Calculated properties

- fluorinated rutile SnO2(110), with 9.3 F per nm², reaction Sn* + 4 F* + 4 Ga(NMe2)3(g) → Sn vacancy + Sn(NMe2)4(g) + 4 GaF(NMe2)2(g) at a top Sn atom (originally bonded to 5 O and 1 F), 1.29 nm² cell: RPBE//r2SCAN+rVV10 (remark: r2SCAN+rVV10 missed its lab check on which materials etch; sensitive to the slab's thickness) overall reaction energy per atom removed 1.97 eV
- non-crystalline Ga2O3, O atom (bonded to 3 Ga; 3.09 Å from the defect) at an O vacancy (charge +2; the missing O was bonded to 2 Ga; nearest metals Ga at 2.5 Å, Ga at 2.9 Å, Ga at 3.2 Å, Ga at 3.4 Å and Ga at 3.6 Å): LAK on r2SCAN geometries (remark: such values missed their lab check; a learned potential made the glass; includes a lasting rearrangement of the glass) ¹⁷O quadrupolar coupling constant C_Q 5.44 MHz
- ZrSiO4 in I41/amd, Re on Si's site: DD-RSH-CAM 0–0 transition energy for hole capture starting from charge state 0 4.49 eV, reorganisation energy λ for hole capture by a centre of charge 0 1.26 eV, average vibrational quantum for hole capture by a center of charge 0 87 meV, Huang–Rhys factor S (lower bound, hole capture, q = 0) 14.6, classical NMP hole-capture barrier (initial charge state 0) 2.06 eV, emission peak energy for radiative hole capture in charge state 0 3.22 eV
- niobium metal in Im-3m, Nb-site Ge impurity at the edge dislocation (b = 1/2⟨111⟩), dislocation with b = 1/2⟨111⟩ lying along ⟨112⟩ in the (110) slip plane, defect–image distance 8.0 Å along the line: r2SCAN on PBEsol geometries (remark: this method missed its lab check in other metals) binding energy to the dislocation (positive = attractive) 0.58 eV
- V_In near the Al2O3/In0.5Ga0.5As(001) interface (As-terminated In0.5Ga0.5As), distance 5.4 Å into In0.5Ga0.5As from interface 2, As-terminated (001) lower face of In0.5Ga0.5As meeting Al2O3, site coordinated by 4 As: HSE06 hybrid DFT (remark: one site in one model) total spin magnetic moment (q = -2) 1 μ_B, nearest As–As spacing across the vacancy for q = -2 3.55 Å, Hirshfeld spin on the main spin-bearing atom, As, q = -2 0.52 μ_B
- amorphous Al2SiO5, one Kr atom, at one cell's bottleneck, in a ring of 3 Al, 3 Si and 6 O atoms, centred 2.19 Å from the nearest atom of the undisturbed glass, closest contact Kr to O 2.56 Å, at the transition state: r2SCAN+rVV10 (remark: a learned potential made the glass; bonds of the glass change) net Bader charge of the krypton atom -0.01 e, maximum atomic displacement of the glass 1.00 Å, strain energy of the glass network 1.27 eV, ΔE_strain remaining in the host after gas removal 0.28 eV
- diamond cubic elemental silicon in Fd-3m, Fe interstitial neighboring a substitutional Au impurity, ground-state structure at each charge state q: HSE06 hybrid DFT (remark: the spin is unsure) relaxation volume (charge state -1, electron reservoir at the VBM) 9.3 Å³, relaxation volume for q = -1, E_F at the CBM 12.2 Å³, min. slope of formation energy vs. (001) biaxial tensile strain across orientational variants of the defect, q = -1, E_F = VBM -79 meV/%, largest (most positive) strain derivative of the formation energy among defect orientations, (001) biaxial tension, charge state -1, Fermi level at the valence band maximum -58 meV/%, strain sensitivity of the defect formation energy under [110] uniaxial tensile stress, signed minimum over orientations (q = -1, Fermi level at VBM) -47 meV/%, maximum strain derivative of the defect formation energy over orientations, uniaxial tension along [110], charge state -1, Fermi level at the VBM -7 meV/%
- AbC AcB structure of the antiparallel (AP) bilayer with MgCl2 above PtSe2, stacking notation starts at the bottom, capitals mark anions, common in-plane lattice imposed on the layers: rev-vdW-DF2 (remark: not checked against measurements; sensitive to the choice of valence shells) interlayer separation measured between the facing planes of atoms 3.156 Å
- polar Pca2₁ Hf0.75Zr0.25O2 containing Mg on 3.12% of cation sites together with compensating O-site vacancies on 1.56% of O sites, unstressed, a single quasi-random Hf23Zr8MgO63 supercell, uniform P reversal in which polar and spacer layers trade places: r2SCAN+rVV10 (remark: another path to the same state is lower) volume per cation site at the transition state 35.44 Å³, computed band gap (at the transition state) 4.2 eV
- H3PO4-assisted hydrolysis of the Si–N bond in the silicon nitride cluster model Si(NHSiH3)(OH)2-NHSiH3 in aqueous solution, associative attack at 1 molar etchant, with 3 more water molecules included explicitly: r2SCAN-D4/SMD//B3LYP-D4 (remark: this method missed its lab check; another of the molecules may react from a side branch more easily; ωB97M-V's Si-N barriers are far below those from measured etch rates) free energy of activation ΔG_act (25 °C, max. rise from reactants or any prior minimum) 46.5 kJ mol⁻¹, log10 of the pseudo-first-order Eyring rate constant per bond in s⁻¹ at 25 °C and 1 mol/L etchant 4.7
- ruthenium(0001) carrying a quarter monolayer of oxygen in hcp hollows, (2×2), band of the symmetric Ru-O stretch of O bonded to Mo and two Ru (one mode per cell) at the reacting site after the step MoO2Cl2 → MoO2Cl* + Cl*, simulation cell of 1.0 nm²: rev-vdW-DF2 (remark: such values missed their lab check in r2SCAN+rVV10; the product may have lower forms) harmonic frequency 417 cm⁻¹
- quartz (silicon dioxide) in P3221, substitutional Sn impurity at the Si site neighboring a substitutional F impurity at the O site, spin magnetic moments of 1 and 0 μB in charge states 0 and -1, respectively, metastable in charge state 0: HSE06 hybrid DFT (remark: it has rearranged away from the named sites) (-/0) level relative to the valence band maximum 4.25 eV, (-/0) level's depth below the conduction band minimum 3.58 eV
- a-In-Ga-O (cation ratio In:Ga = 1:2), O atom (neighbours Ga at 1.87 Å (which has 4 O), In at 2.06 Å (7 O), In at 2.18 Å (6 O); 3.84 Å from the defect) at an O vacancy (charge 0; the missing O was bonded to 1 In and 2 Ga; nearest metals Ga at 1.5 Å, In at 1.5 Å, Ga at 2.5 Å, Ga at 3.3 Å and In at 3.4 Å): LAK on r2SCAN geometries (remark: such values missed their lab check; a learned potential made the glass) ¹⁷O quadrupolar coupling constant C_Q 2.97 MHz, electric-field-gradient (EFG) asymmetry η 0.60
- bare Si0.5Ge0.5(100), with buckled dimers (p(2×2)), surface Si atom (bonded to Si and Ge, and to O of the adsorbate; 0.6 Å below the adsorbate-free surface's top heavy atom) beside reacted O3 (split into 3 × O (on Si)), coverage 0.82 per nm²: r2SCAN ΔSCF on r2SCAN+rVV10 geometries (remark: one random arrangement of the alloy; other products may be lower; less sure, as electrons probably drifted into a level that the hole pulls down) Si 2p3/2 binding energy (referenced to the vacuum level of the adsorbate-free surface, calibrated to one measured line) 105.34 eV, ΔE_B(Si 2p3/2) relative to the substrate line 1.13 eV, Si 2p3/2 core-level shift from the substrate line (final-state part only) 0.13 eV
- gas-phase reaction Hf(CH3O)(MeCp)2(CH3) + cyclo[OSiH2OSiH2] → Hf(OSiH2OSiH2(cyclo[C(CH3)CHCHCHCH]))(CH3O)(MeCp)(CH3), second reactant: a molecular model of a siloxane ring of two Si; surface modeled: silica: transition-state theory with Eckart tunneling on PW6B95-D3(BJ)//ωB97X-D3(BJ) (remark: not checked against measurements) log10 k at 100 °C (high-pressure limit, k in cm³ molecule⁻¹ s⁻¹) -25.1, log10 k at 200 °C (high-pressure limit, k in cm³ molecule⁻¹ s⁻¹) -23.0, log10 k at 300 °C (high-pressure limit, k in cm³ molecule⁻¹ s⁻¹) -21.6, log10 k at 400 °C (high-pressure limit, k in cm³ molecule⁻¹ s⁻¹) -20.7
- cubic zinc(II) sulfide, substitutional Na impurity at the Zn site neighboring a substitutional Ag impurity at the Zn site, ground-state structure at each charge state q: DD-r2SCAN (remark: not checked against measurements) relaxation volume (charge state -1, electron reservoir at the VBM) 18.2 Å³, relaxation volume for q = -1, E_F at the CBM 8.4 Å³, min. slope of formation energy vs. (001) biaxial tensile strain across orientational variants of the defect, q = -1, E_F = VBM -89 meV/%, largest (most positive) strain derivative of the formation energy among defect orientations, (001) biaxial tension, charge state -1, Fermi level at the valence band maximum -41 meV/%, strain sensitivity of the defect formation energy under [110] uniaxial tensile stress, signed minimum over orientations (q = -1, Fermi level at VBM) -54 meV/%, maximum strain derivative of the defect formation energy over orientations, uniaxial tension along [110], charge state -1, Fermi level at the VBM 5 meV/%
- the 180° domain wall on (11-20) in R3c LiTaO3, the Y wall, at +3% biaxial strain across the polar axis: r2SCAN+rVV10 (remark: not checked against measurements) E_DW 68.6 mJ/m², E_a for one-step motion of the whole domain wall, per unit area 16.6 mJ/m², zero-barrier field for rigid domain-wall motion at 0 K 1.7 MV/cm, polarisation difference between the two domains separated by the wall 109.7 μC cm⁻², wall-normal expansion -1 pm, largest Bloch-like polar displacement in the wall 0.02 Å
- BiSbTe3 in P2/m, substitutional Ge impurity at the Te site, ordered alloy, site 2n, 1 × Sb + 2 × Bi at ⟨d⟩ = 3.04 Å: HSE06 hybrid DFT (remark: a further charge may be stable; this method missed its lab check) most positive thermodynamically stable charge state 0.00 e, lowest stable charge state q -2 e
- zincite (zinc(II) oxide), substitutional Sb impurity at the Zn site, spin magnetic moments of 0 and 1 μB in charge states +3 and +2, respectively, metastable in charge state +3: r2SCAN meta-GGA (remark: one charge is never the lowest (negative U); this method missed its lab check) (2+/3+) level relative to the valence band maximum 0.24 eV, (2+/3+) level's depth below the conduction band minimum 1.02 eV
- monoclinic zirconium oxide in P21/c, substitutional Ta impurity at the Zr site neighboring a substitutional Cl impurity at the O site, charge -2, on the O site with 3 Zr at 2.05 to 2.16 Å, atom: Ta with 5 O at 2.02 to 2.22 Å, 1 Cl at 2.46 Å and 1 Zr at 2.71 Å, part of the defect: r2SCAN ΔSCF (remark: such values missed their lab check, which had only other elements; the frozen core may make Ta's shifts 10 to 20% too large) Ta 4f BE shift referenced to the tantalum-on-zirconium defect with charge +1 -4.43 eV, Ta 4f initial-state CLS vs. Ta_Zr (q = +1) -3.59 eV, final-state component of the Ta 4f CLS (vs. Ta_Zr with q = +1) -0.84 eV
- 6-layer WSe2 in AbA BcB CaC BcB CaC AbA stacking, sites labeled bottom to top, uppercase for anions and lowercase for cations: HSE06 on r2SCAN+rVV10 geometries (remark: not checked against measurements) computed band gap 1.6 eV
- the gas-phase ion-pair formation e⁻ + TaCl4(NiPr2) → TaCl4⁻ + NiPr2⁺ (rearranged) + e⁻: r2SCAN-D4//ωB97X-D3(BJ) (remark: not checked against measurements; a ground state's spin is unsure) reaction threshold energy from thermochemistry at 0 K 6.18 eV
- a-In-Zn-O (cation ratio In:Zn = 2:1), In atom (bonded to 5 O; 2.54 Å from the defect) at an O vacancy (charge 0; the missing O was bonded to 3 In; nearest metals In at 1.9 Å, In at 2.0 Å, In at 2.5 Å, Zn at 3.0 Å and Zn at 3.1 Å): LAK on r2SCAN geometries (remark: such values missed their lab check, which had only other elements; a learned potential made the glass) C_Q(¹¹⁵In) 214 MHz
- carbon in Fd-3m, substitutional Co impurity, net charge -1, S = 1 spin state, roughly trigonal (C_3v): PBEsol on HSE06 geometries total net spin on carbon atoms 0.99 electrons, total net spin on cobalt atoms 1.01 electrons